DFT results

When HfZrTi2Si8 (Cm) is calculated with MACE-MPA-0 (machine-learned potential), the cell volume per atom is 15.4 A^3/atom.

When GaAlSe3 (gallium aluminum selenide) (Cm, monoclinic) is calculated with PET-MAD-S 1.6+D3(BJ) (machine-learned potential), the cell volume per atom is 22.2 A^3/atom.